First-principles data

We ran r²SCAN on V4GeSiC2 in P-6m2 and found that its bare Drude plasma energy is 3.71 eV, its smallest eigenvalue of the unscreened plasma frequency tensor is 3.37 eV, its lowest plasmon frequency is 22.22 eV, its plasmonic quality factor −ε_1/ε_2 at 633 nm is 0.01, its percentage of solar radiation absorbed by an opaque slab is 45 % and its fraction of daylight transmitted by a 10-nm-thick film is 27 %.